Crystal, Space group, Functional, Mean Bader basin volume (Ni) [Å³], Mean Bader basin volume (Ir) [Å³], Mean Bader basin volume (In) [Å³]
Ni-Ir-In compound NiIrIn₂, P4/mmm, r²SCAN, 13.8, 19.9, 15.1